First-principles data

AlTlLi2Se2S2 (C2) by GGA-PBEsol -> volume per atom 22.8 Å3/atom
PdAgTa (Ama2) by SevenNet-0 (machine-learned potential) -> arithmetic mean of the Voigt and Reuss shear moduli 32.39 GPa, Young's modulus E in the Hill approximation 90.86 GPa, highest phonon frequency at q = 0 for the cell used in the calculation 190.5 1/cm, alloy formation enthalpy from the Cmcm parent compounds TaPd2 and TaAg2 7.950 meV per atom, Poisson's ratio from the Hill-averaged bulk and shear moduli 0.403, longitudinal wave speed c_L in a polycrystal 3.906 km s⁻¹
Be4Se3O (P-43m) by r2SCAN+rVV10 -> formation energy -1.18 eV atom⁻¹
ZrTaB4 (P6/mmm) by r²SCAN -> elastic modulus C33 460.9 GPa, elastic modulus C44 251.0 GPa, Poisson's ratio from the Hill-averaged bulk and shear moduli 0.176, longitudinal wave speed c_L in a polycrystal 8.036 km s⁻¹, isotropic aggregate V_S 5.036 km s⁻¹, Debye temperature (elastic) 775.2 K
Ir5Nb3 (Amm2) by r²SCAN -> density 16.75 g/cm³, average nearest-neighbor distance ⟨d_NN⟩ 2.727 Å, length of lattice vector a 4.524 Å, lattice constant b 5.603 Å, unit cell dimension c 9.697 Å, mean distance d_avg of the 12 nearest atoms from the Nb site 2.798 Å
CuIrW2 (Fmmm) by MACE-MPA-0 (machine-learned potential) -> volume per atom 14.6 Å3/atom
MoNbSi4 (C2/m), at a pressure of 1.5 GPa by r²SCAN (remark: without LO-TO splitting) -> highest phonon wavenumber at q = 0 (without LO–TO splitting) 398 1/cm
ordered Ba0.5Sr1.5MgAs2 (Cm), uniaxial strain ∥ [001]: +1.5% by DD-r2SCANH -> calculated lowest direct band-gap energy E_dir 2.000 eV
ordered AlP0.75As0.25 (R3m) by r2SCAN+D3(BJ) -> hole conductivity effective mass (directional harmonic mean) 0.363 m₀
ScY2Si6 (P6/mmm) by GGA-PBEsol -> volume per atom 18.0 Å3/atom
In2PtPd (Fm-3m) by r²SCAN -> lowest zone-centre optic mode frequency (negative when imaginary) 79.79 1/cm
ScInAl2N4 (P-4m2), at 2.5 GPa by r²SCAN -> relative volume change -1.386 %